First-principles data

Q: What does LAK + Landauer transport give for the (11-26)[1-100] symmetric tilt GB in hcp Hf (remark: the same calculation in r2SCAN missed its lab check; a lower structure may exist)?
A: The specific resistance is 1.69 fΩ m², the mean electron reflection probability is 48.1 % and the Landauer conductance per area is 0.2843 ×10¹⁵ S/m².

Q: What does r2SCAN + Landauer transport give for the Σ5 (670)/(9-20)[001] asymmetric tilt grain boundary in fcc Rh (remark: this method missed its lab check; may not be converged)?
A: The specific resistance is 0.446 fΩ m², the mean electron reflection probability (incident from the (670) grain) is 50.6 %, the mean electron reflection probability (incident from the (9-20) grain) is 51.6 % and the Landauer conductance per area is 1.145 ×10¹⁵ S/m².